Calculated properties

1. Ag₂Si [Immm]: PBEsol D(E) averaged from about 0.2 eV below to about 0.2 eV above E_F 0.276 states/eV per atom, average electron speed at the Fermi level 9.179 10⁵ m/s, G_H 21.80 GPa, Hill-averaged Young's modulus 61.54 GPa, VRH Poisson's ratio 0.411, longitudinal sound speed in the polycrystalline material 4.146 km s⁻¹